Within hybrid DFT (HSE06), SrBi₂ZrO₆ [R3] is found to have a computed minimum direct band gap of 4.28 eV, a bandgap calculated with spin–orbit coupling (SOC) of 3.53 eV and a computed lowest direct bandgap including spin-orbit interaction of 3.55 eV.
Ti₅Bi₄ [I4/m] was studied in DFT (r2SCAN), where its density of states at the Fermi level equals 0.54 per eV per atom.
Within DFT (r2SCAN), Y₂TiIr₃Si₄ [P4̄m2] is found to have an Ir–Si nearest-neighbor distance of 2.40 Å, a Ti–Si nearest-neighbor distance of 2.53 Å and an Y–Si nearest-neighbor distance of 3.07 Å.
Ta₅Al [Cmmm] was studied in DFT (r2SCAN), where its n(Ta 5d) per atom summed over filled states equals 4.0, its DOS-weighted average of E − EF over occupied Ta 5d states equals -1.82 eV, its n(Al 3p) per atom summed over filled states equals 2.4 and its DOS-weighted average of E − EF over occupied Al 3p states equals -2.83 eV.